Computed values

Within MACE-MPA-0 (machine-learned potential), the (100) surface of AlHfNbO6 (P42nm) (4.7 Å film) is found to have a γ_surf of 0.97 J/m^2.
Within DFT-PBEsol, the (110) surface plane of IrNi₅ (No. 12) (12.8 Å film) is found to have a γ_surf of 2.63 J/m^2.
Within r2SCAN+D3(BJ), the (010) surface plane of Bi₂GeRh₃ (No. 36) (10.1 Å film) (remark: doubtful: the cell, or its vacuum, may be too small for this result) is found to have a γ_surf of 1.28 J/m^2.
The (100) surface plane of Al₃V₄ (No. 139) (7.8 Å film) was studied in DFT-r2SCAN, where its γ_surf equals 2.49 J/m^2.
The (110) surface of Ca5Mg (P4/mmm) (8.4 Å film) was studied in DFT-r2SCAN, where its γ_surf equals 0.53 J/m^2.
Within rev-vdW-DF2, the (10-10) surface plane of As₂AuHf₆ (No. 189) (19.3 Å film) (remark: doubtful: it includes the strain energy of another functional's geometry) is found to have a γ_surf of 1.88 J/m^2.
Within PET-OMAD-S (machine-learned potential), the (100) surface plane of Ca₂H₄Pd (No. 139) (8.8 Å film) is found to have a γ_surf of 0.97 J/m^2.
The (010) surface of Pb4SSeTe2 (Cm) (4.4 Å film) was studied in DFT-PBEsol, where its γ_surf equals 0.25 J/m^2.
Within DFT-HSE06, the (110) surface plane of zinc-blende PoZn (15.5 Å film) is found to have a γ_surf of 0.20 J/m^2.
Within DFT-PBEsol, the (10-10) surface of PdNiF6 (R-3) (7.1 Å film) is found to have a γ_surf of 0.95 J/m^2.
Within SCAN+rVV10, the (100) surface of SrMg2PtSi (I4mm) (11.0 Å film) (remark: doubtful: it includes the strain energy of another functional's geometry) is found to have a γ_surf of 1.24 J/m^2.
Within DFT (LDA), the (100) surface plane of CN₅Nb₄Ta₂ (No. 12) (5.6 Å film) (remark: doubtful: it includes the strain energy of another functional's geometry) is found to have a γ_surf of 3.01 J/m^2.